Simulation summary

| formula | case | method | remark | result |
|---|---|---|---|---|
| α-cristobalite SiO2(101) with 4.9 single silanols per nm² | band of the Hf-N stretch of N bonded to two C and Hf (mixed with the rock of CH3 bonded to N; symmetric N-C stretch of CH3 bonded to N; the higher in wavenumber of 2 such; one mode per cell) at the reacting site after the step O-H* + HfCp(NMe2)3 → O-Hf(C5H5)(NMe2)2* + HNMe2, 1.6 nm² cell | PBEsol | the product may have lower forms | average bond length for the stretching mode 2.006 Å |
| phosphorus on the indium site near the Al2O3/InP(001) interface (In-terminated InP) | 0.9 Å into the InP from interface 1, the upper cation-terminated (001) face of InP against Al2O3, site bonded to 2 O + 2 P | HSE06 | one site in one model; a metastable level; includes a wider rearrangement of the stack; a charge may be bound only by the small cell; this method missed its lab check | trap energy E_T − E_V for the +1/0 transition, with respect to the InP valence band 0.76 eV; E_CBM(InP) − ε(+1/0) 0.56 eV; thermodynamic charge-state transition energy (+1/0) measured from the valence band top of amorphous Al2O3 2.48 eV; trap depth below the conduction band of amorphous Al2O3, +1/0 transition 2.96 eV |